First-principles data

dried amorphous SiO2, with strained, exposed Si and 1.4 free OH per nm², reaction SnCl4 → SnCl3* + Cl*, 1.45 nm² cell; r2SCAN+rVV10 (remark: one patch of a glass that a learned potential made; the slab has a lower form); length of the new Cl-Si bond in the product: 2.05 Å